According to r2SCAN+rVV10, MnCu4C2S2 in P1, No. 1 has a largest site-resolved magnetic moment of 4.22 μB, a saturation magnetic polarisation Js of 0.00 T, a magnitude of the spin polarization at the Fermi level of 0.00 % and an E(lowest non-FM order) − E(FM) of -124 meV per magnetic atom. At the a study of an altermagnet's splitting in HSE06 (with r2SCAN+U's k-mesh correction) level, perovskite DyVO3 (remark: from a coarse k-mesh) shows a mean AM spin splitting at the HSE06 level of 0.015 eV. According to r2SCAN, LiTaMnH6 in F-43m, No. 216 has a bulk modulus of 131 GPa. At the r2SCAN level, CuHgF8 in P-1, No. 2 shows a mean atomic volume of 13.1 Å^3/atom.